When Al1 B5 N6 (P3m1) ((0001) biaxial strain, ε = +2.25%) is calculated with GFN1-xTB (tight binding), the strain energy per atom is 15.46 meV per atom and the mean in-plane stress σ∥ (positive = tensile) is 15.55 GPa. When Mo1 Nb3 S5 Se3 (P3m1) is calculated with rVV10, the lowest Γ-point phonon frequency excluding acoustic modes (imaginary reported as negative) is 12.50 cm-1. When Co5 Fe1 (P-62m) is calculated with optB88-vdW (remark: doubtful: it includes the strain energy of another functional's geometry), the enthalpy of formation is 0.04 eV per atom. We ran DFT (PBEsol) on NiBi2 (C2/m) and found that its mean atomic volume is 23.0 Å^3/atom.